First-principles data

When Ga(Sn) (site 2 of 3) in Sn3Si8C3 (space group Cm) (1/9 substitution) is calculated with DFT-PBEsol (remark: doubtful: the cells may differ in a second way, such as a distortion that only some of them made, so their differences needn't come from the stated change), the density of states within about 0.4 eV of the Fermi level is 0.203 states/eV per atom.

When Cd(Au) (11-fold site) in Au2Zn3Sn2 (space group P63/mmc) (1/12 substitution) is calculated with HSE03, the density of states within about 0.4 eV of the Fermi level is 0.302 states/eV per atom.

We ran r²SCAN+D3(BJ)-ATM on LaZn5Ga2 (space group Immm) and found that its calculated band gap is 0.0 eV.

We ran DFT-PBEsol on LaInAl(11-20) (space group P-6m2) (7.1 Å thick film) and found that its work function is 3.9 eV.

We ran DFT-r2SCAN on the (311) surface of Ni3Si (trinickel silicide) (space group Pm-3m) (4.2 Å thick film) and found that its surface energy is 2.4 J/m².

We ran DFT-r2SCAN on Li(Pd) (site 2 of 3) in La2Pd4AuSb3 (space group C222) (1/12 substitution) (remark: doubtful: it includes the strain energy of another functional's geometry) and found that its substitution energy is -0.2 eV.

We ran DFT-PBEsol on Ba(La) in LaCoH6 (space group R-3m) (1/4 substitution) and found that its net spin moment of the cell is 1 μB and its largest spin moment on one atom is 0.238 μB.

We ran DFT-HSE06 on W3Mo3Ru7 (space group R3m) and found that its density of states within about 0.4 eV of the Fermi level is 0.775 states/eV per atom.

We ran MACE-MPA-0 (machine-learned potential) on YTaN2O (space group Pmc21) and found that its formation energy is -2.0 eV per atom.

When LaPt4CuAlGa (space group P2/m) is calculated with DFT-r2SCAN, the formation energy is -0.9 eV per atom.

We ran BEEF-vdW on a neutral Sc vacancy in ScHfZr2N4 (space group P2/m) (32-atom cell) and found that its density of states within about 0.4 eV of the Fermi level is 0.260 states/eV per atom.

When UMoC2(001) (space group Pnma) (16.5 Å thick film) is calculated with DFT-r2SCAN, the surface energy is 3.1 J/m².

When Bi(Sb) in Hf5GaSb3 (space group P63/mcm) (1/12 substitution) is calculated with DFT-HSE06, the density of states within about 0.4 eV of the Fermi level is 0.328 states/eV per atom.

When undoped LiTaO3 (R3c) is measured, the band gap is 4.7 eV. We ran DFT-HSE06 on Sc(Ta) in ferroelectric lithium tantalate (space group R3c) (1/14 substitution) and found that its calculated widest gap near the Fermi level is 3.404 eV, its calculated gap between filled and empty levels is 1.270 eV, its net spin moment of the cell is 2 μB and its largest spin moment on one atom is 0.583 μB.

We ran DFT (LDA) on a neutral Au vacancy (site 3 of 6) in SrAu10Zn2 (space group P-1) (26-atom cell) and found that its density of states within about 0.4 eV of the Fermi level is 0.294 states/eV per atom.

When ZrRu2Sn (space group P4/mmm) is calculated with DFT-r2SCAN, the lattice constant a is 4.479 Å and the lattice constant c is 3.319 Å.

We ran DFT-PBEsol on PbSnSSe(010) (space group P21/m) (4.2 Å thick film) and found that its electron affinity is 3.4 eV.

We ran MS-B86bl on a neutral F interstitial in RbLiHgF6 (space group P312) (27-atom cell) and found that its density of states within about 0.4 eV of the Fermi level is 0.413 states/eV per atom.

When NbAu (space group P4/mmm) is calculated with OFR2 (remark: doubtful: it includes the strain energy of another functional's geometry), the formation energy is -0.1 eV per atom.

We ran DFT-r2SCAN on SrCo2Ga2 (space group P4/nmm) (remark: doubtful: it includes the strain energy of another functional's geometry) and found that its formation energy is -0.1 eV per atom.

When CaZn3Ga(100) (space group I4mm) (6.3 Å thick film) is calculated with DFT-PBEsol, the calculated band gap is 0.0 eV.

We ran PET-OMat-S (machine-learned potential) on neutral V(Te) (site 1 of 3) in WMo2Te6 (space group P-6m2) (36 atoms per supercell, pure elements as reference) (remark: doubtful: it includes the strain energy of another functional's geometry) and found that its formation energy is 2.8 eV.

We ran DFT-HSE06 on a (101) surface slab of Ti4PtZn (≈9 Å thick, Ti → Hf substitution at the outermost Ti sites) and found that its calculated band gap is 0.0 eV.

We ran r²SCAN+D3(BJ) on neutral Ga(Al) in ordered Ga0.75Al0.25P (space group I212121) (32 atoms per supercell, pure elements as reference) (remark: doubtful: it includes the strain energy of another functional's geometry) and found that its formation energy is 0.4 eV.

When Rb4AlInGa4 (space group Imm2) is calculated with DFT-HSE06, the volume is 32 Å³ per atom.

We ran DFT-r2SCAN on Cu(Ni) in Hf2Ni (space group I4/mcm) (dopant: Cu, 25%) and found that its lattice constant a is 6.413 Å, its lattice constant c is 5.216 Å, its mean distance from the doped site to its 10 nearest neighbours is 2.722 Å and its change in volume per atom is 0.844 %.

We ran DFT-r2SCAN on neutral V(Cu) in SrPd3CuB (space group P6/mmm) (36-site supercell) and found that its density of states within about 0.4 eV of the Fermi level is 0.285 states/eV per atom.

We ran DFT (LDA) on IrAsTe(001) (space group P21/c) (12.4 Å thick film) (remark: doubtful: it includes the strain energy of another functional's geometry) and found that its surface energy is 1.3 J/m².

When La(Ta) in wolframite-type gallium tantalate (1/8 substitution) is calculated with r²SCAN-L, the net spin moment of the cell is 2 μB and the largest spin moment on one atom is 0.371 μB.

We ran DFT-HSE06 on TlHfS2F(010) (space group P21/m) (5.5 Å thick film) and found that its calculated smallest direct gap is 1.982 eV.

When neutral Ni(i) in HfNiAl5 (space group P4/mmm) (28-site supercell) is calculated with DFT-r2SCAN, the density of states within about 0.4 eV of the Fermi level is 0.351 states/eV per atom.

We ran DFT-r2SCAN on Al(Cr) in hexagonal dichromium nitride (1/18 substitution) and found that its lattice constant a is 4.744 Å, its lattice constant c is 4.398 Å and its change in volume per atom is 0.436 %.